First-principles data

Formula; Symmetry; Case; Functional; Remark; Result
PtSbSe; P213; r2SCAN structure; r2SCAN + Boltzmann transport with a constant relaxation time; "this method missed its lab check on Hall coefficients for a constant mean free path; the mean Hall coefficient's sign depends on the scattering that is assumed"; ordinary weak-field Hall coefficient at 295 K (negative if electron-like) -6.00 ×10⁻¹⁰ m³/C
Rh3In2S2; R-3m; r2SCAN structure; r2SCAN + SOC + Boltzmann transport with a constant relaxation time; the same calculation in r2SCAN missed its lab check on Hall coefficients for a constant mean free path; "ordinary weak-field Hall coefficient at 295 K (negative if electron-like) (field along a) 6.39 ×10⁻¹⁰ m³/C; ordinary weak-field Hall coefficient at 295 K (negative if electron-like) (field along c) 9.41 ×10⁻¹⁰ m³/C; ordinary weak-field Hall coefficient at 295 K (negative if electron-like) (averaged over directions) 7.40 ×10⁻¹⁰ m³/C"
Lu5Pt3; P63/mcm; geometry optimized at the r²SCAN level; PBEsol + Boltzmann transport with a constant mean free path; "the same calculation in r2SCAN missed its lab check; a component's sign depends on the scattering that is assumed"; "ordinary weak-field Hall coefficient at 295 K (negative if electron-like) (field along a) 1.30 ×10⁻¹⁰ m³/C; ordinary weak-field Hall coefficient at 295 K (negative if electron-like) (field along c) -0.358 ×10⁻¹⁰ m³/C; ordinary weak-field Hall coefficient at 295 K (negative if electron-like) (averaged over directions) 0.747 ×10⁻¹⁰ m³/C"
B2CaIr2; Fddd; r2SCAN-optimized geometry with lattice parameters a < b < c; HSE06 + Boltzmann transport with a constant relaxation time; "the same calculation in r2SCAN missed its lab check on Hall coefficients for a constant mean free path; the mean Hall coefficient's sign depends on the scattering that is assumed; so anisotropic that a polycrystal's value can lie far from the mean"; "ordinary weak-field Hall coefficient at 295 K (negative if electron-like) (field along a) 8.42 ×10⁻¹⁰ m³/C; ordinary weak-field Hall coefficient at 295 K (negative if electron-like) (field along b) 0.781 ×10⁻¹⁰ m³/C; ordinary weak-field Hall coefficient at 295 K (negative if electron-like) (field along c) -16.7 ×10⁻¹⁰ m³/C; ordinary weak-field Hall coefficient at 295 K (negative if electron-like) (averaged over directions) -2.49 ×10⁻¹⁰ m³/C"
rutile IrO2; -; geometry optimized at the r²SCAN level; HSE06 + Boltzmann transport with a constant mean free path; the same calculation in r2SCAN missed its lab check; "ordinary weak-field Hall coefficient at 295 K (negative if electron-like) (field along a) 1.66 ×10⁻¹⁰ m³/C; ordinary weak-field Hall coefficient at 295 K (negative if electron-like) (field along c) -0.699 ×10⁻¹⁰ m³/C; ordinary weak-field Hall coefficient at 295 K (negative if electron-like) (averaged over directions) 0.875 ×10⁻¹⁰ m³/C"
V2IrB2; Pnnm; r2SCAN structure, axes c < a < b; r2SCAN + Boltzmann transport with a constant relaxation time; "this method missed its lab check on Hall coefficients for a constant mean free path; a component's sign depends on the scattering that is assumed; so anisotropic that a polycrystal's value can lie far from the mean"; "ordinary weak-field Hall coefficient at 295 K (negative if electron-like) (field along a) -2.29 ×10⁻¹⁰ m³/C; ordinary weak-field Hall coefficient at 295 K (negative if electron-like) (field along b) -0.529 ×10⁻¹⁰ m³/C; ordinary weak-field Hall coefficient at 295 K (negative if electron-like) (field along c) -0.918 ×10⁻¹⁰ m³/C; ordinary weak-field Hall coefficient at 295 K (negative if electron-like) (averaged over directions) -1.25 ×10⁻¹⁰ m³/C"
BaLi2Mg2Si2; R-3m; geometry optimized at the r²SCAN level; r2SCAN + Boltzmann transport with a constant relaxation time; "this method missed its lab check on Hall coefficients for a constant mean free path; its Fermi surface is small, so slight doping could change this greatly; it has a gap, or nearly one, in some functional, so may be no metal"; "ordinary weak-field Hall coefficient at 295 K (negative if electron-like) (field along a) -137 ×10⁻¹⁰ m³/C; ordinary weak-field Hall coefficient at 295 K (negative if electron-like) (field along c) 110 ×10⁻¹⁰ m³/C; ordinary weak-field Hall coefficient at 295 K (negative if electron-like) (averaged over directions) -54.9 ×10⁻¹⁰ m³/C"
MgP4Rh6; P-6m2; geometry optimized at the r²SCAN level; LAK + Boltzmann transport with a constant relaxation time; "the same calculation in r2SCAN missed its lab check on Hall coefficients for a constant mean free path; the mean Hall coefficient's sign depends on the scattering that is assumed"; "ordinary weak-field Hall coefficient at 295 K (negative if electron-like) (field along a) -4.43 ×10⁻¹⁰ m³/C; ordinary weak-field Hall coefficient at 295 K (negative if electron-like) (field along c) 0.223 ×10⁻¹⁰ m³/C; ordinary weak-field Hall coefficient at 295 K (negative if electron-like) (averaged over directions) -2.88 ×10⁻¹⁰ m³/C"
CaGaPt; Pnma; crystal structure from r2SCAN, cell edges b, a, c in order of increasing length; PBEsol + Boltzmann transport with a constant relaxation time; "the same calculation in r2SCAN missed its lab check on Hall coefficients for a constant mean free path; the mean Hall coefficient's sign depends on the scattering that is assumed; so anisotropic that a polycrystal's value can lie far from the mean"; "ordinary weak-field Hall coefficient at 295 K (negative if electron-like) (field along a) 2.08 ×10⁻¹⁰ m³/C; ordinary weak-field Hall coefficient at 295 K (negative if electron-like) (field along b) -0.679 ×10⁻¹⁰ m³/C; ordinary weak-field Hall coefficient at 295 K (negative if electron-like) (field along c) 0.970 ×10⁻¹⁰ m³/C; ordinary weak-field Hall coefficient at 295 K (negative if electron-like) (averaged over directions) 0.791 ×10⁻¹⁰ m³/C"
InPtSr; Pnma; crystal structure from r2SCAN, cell edges b, a, c in order of increasing length; HSE06 + Boltzmann transport with a constant relaxation time; "the same calculation in r2SCAN missed its lab check on Hall coefficients for a constant mean free path; so anisotropic that a polycrystal's value can lie far from the mean"; "ordinary weak-field Hall coefficient at 295 K (negative if electron-like) (field along a) 5.18 ×10⁻¹⁰ m³/C; ordinary weak-field Hall coefficient at 295 K (negative if electron-like) (field along b) -0.544 ×10⁻¹⁰ m³/C; ordinary weak-field Hall coefficient at 295 K (negative if electron-like) (field along c) 2.42 ×10⁻¹⁰ m³/C; ordinary weak-field Hall coefficient at 295 K (negative if electron-like) (averaged over directions) 2.35 ×10⁻¹⁰ m³/C"
L21 Ag2InY; -; geometry optimized at the r²SCAN level; r2SCAN + SOC + Boltzmann transport with a constant mean free path; "the same calculation in r2SCAN missed its lab check; the mean Hall coefficient's sign depends on the scattering that is assumed"; ordinary weak-field Hall coefficient at 295 K (negative if electron-like) 0.407 ×10⁻¹⁰ m³/C
S-Al2CuMg; -; after r2SCAN structural relaxation, unit cell with a < c < b; LAK + Boltzmann transport with a constant mean free path; the same calculation in r2SCAN missed its lab check; "ordinary weak-field Hall coefficient at 295 K (negative if electron-like) (field along a) 2.85 ×10⁻¹⁰ m³/C; ordinary weak-field Hall coefficient at 295 K (negative if electron-like) (field along b) 3.59 ×10⁻¹⁰ m³/C; ordinary weak-field Hall coefficient at 295 K (negative if electron-like) (field along c) 2.75 ×10⁻¹⁰ m³/C; ordinary weak-field Hall coefficient at 295 K (negative if electron-like) (averaged over directions) 3.06 ×10⁻¹⁰ m³/C"
AuGaLi2; F-43m; geometry optimized at the r²SCAN level; r2SCAN + Boltzmann transport with a constant mean free path; this method missed its lab check; ordinary weak-field Hall coefficient at 295 K (negative if electron-like) 0.543 ×10⁻¹⁰ m³/C